Crystal	Symmetry	Functional	Result
tetragonal intermetallic WMn$_2$Pd$_9$	P4/mmm	DFT-r2SCAN	field gradient Vzz (W) -0.43 ×10²¹ V/m²; field gradient's asymmetry (W) 0.00; field gradient Vzz (Mn) 0.53 ×10²¹ V/m²; field gradient's asymmetry (Mn) 0.00; quadrupole coupling size (Mn) 4.21 MHz; highest NQR line (Mn) 1.26 MHz
Li6ZnO4	P42/nmc	DFT-r2SCAN	field gradient Vzz (Zn) 3.17 ×10²¹ V/m²; field gradient's asymmetry (Zn) 0.00; quadrupole coupling size (Zn) 9.34 MHz; highest NQR line (Zn) 2.80 MHz; field gradient Vzz (O) 3.46 ×10²¹ V/m²; field gradient's asymmetry (O) 0.15
rhombohedral Tl$_8$TeI$_3$Cl$_3$	R$\bar{3}$m	r2SCAN+rVV10	field gradient Vzz (Cl) -0.67 ×10²¹ V/m²; field gradient's asymmetry (Cl) 0.43; quadrupole coupling size (Cl) 1.33 MHz; highest NQR line (Cl) 0.685 MHz
triclinic CH$_3$NH$_3$C$_4$H$_5$O$_6$	P1	r2SCAN+rVV10	field gradient Vzz (N) 2.53 ×10²¹ V/m²; field gradient's asymmetry (N) 0.67; quadrupole coupling size (N) 1.25 MHz; highest NQR line (N) 1.15 MHz
monoclinic ZnCoTe$_3$O$_8$	C2	r2SCAN+U	field gradient Vzz (Zn) 2.10 ×10²¹ V/m²; field gradient's asymmetry (Zn) 0.83; quadrupole coupling size (Zn) 6.19 MHz; highest NQR line (Zn) 1.68 MHz; field gradient Vzz (Co) -6.98 ×10²¹ V/m²; field gradient's asymmetry (Co) 0.62
monoclinic francium rubidium fluoride (FrRb$_5$F$_6$)	C2/m	DFT-r2SCAN	field gradient Vzz (Fr) 2.17 ×10²¹ V/m²; field gradient's asymmetry (Fr) 0.05
orthorhombic sodium cerium tungsten nitride (Na$_2$CeWN$_4$)	Pmn2$_1$	DFT-r2SCAN	field gradient Vzz (Na) 1.14 ×10²¹ V/m²; field gradient's asymmetry (Na) 0.95; quadrupole coupling size (Na) 2.86 MHz; highest NQR line (Na) 1.63 MHz; field gradient Vzz (Ce) 7.19 ×10²¹ V/m²; field gradient's asymmetry (Ce) 0.49
cubic intermetallic La$_4$Pd$_{12}$In	Im$\bar{3}$m	DFT-r2SCAN	field gradient Vzz (La) -2.93 ×10²¹ V/m²; field gradient's asymmetry (La) 0.00; quadrupole coupling size (La) 14.6 MHz; highest NQR line (La) 3.13 MHz; field gradient Vzz (In) 0.00 ×10²¹ V/m²